beta-Ga₂O₃ (#12), pair made of a substitutional Cl impurity at the O site and a substitutional Ca impurity at the Ga site, charge +1, spin 1/2, on the O site with 3 Ga at a mean 1.91 Å and the Ga site with 6 O at a mean 2.00 Å, about C1 symmetry, nucleus: Ca with 5 O at 2.11 to 2.36 Å and 1 Cl at 2.55 Å, part of the defect, 2.36 Å from the atom with the most spin by PBEsol on HSE06 geometries (remark: the isotropic part lacks core polarization) => isotropic ⁴³Ca hyperfine coupling a 1.92 MHz, anisotropic ⁴³Ca hyperfine constant b (A∥ = a + 2b) -0.13 MHz